Mg2ZnAs2 (P3m1), -0.75% biaxial strain in the (0001) plane / r2SCAN / computed E_g^dir: 1.347 eV
LaGa2Al2 (#69) / PBEsol / atomic volume: 19.8 Å^3/atom
CaAlGaTe4 (#40) / PET-OMat-S (machine-learned potential) / K_0: 24 GPa
cubic double perovskite strontium aluminum tantalate, uniaxial strain ∥ [001]: -1.2% / PBEsol / computed E_gap: 3.53 eV
GaAl4P5 (I-4), -0.5% biaxial strain in the (110) plane / HSE06 / computed E_g^dir: 2.754 eV
Sr2CrNbO6 (#12), uniaxial strain ∥ [010]: +2% / CAM-B3LYP (remark: not the ground state) / maximum local spin moment: 2.568 μB / energy relative to the unstrained structure: 4.138 meV per atom / uniaxial stress (tension positive): 5.393 GPa
Ga2SeS2 (#8) / PET-MAD-S 1.6 (machine-learned potential) / formation energy per atom: -0.79 eV/atom
InAlTe2 (#140) / LDA (remark: doubtful: it includes the strain energy of another functional's geometry) / formation energy per atom: -0.34 eV/atom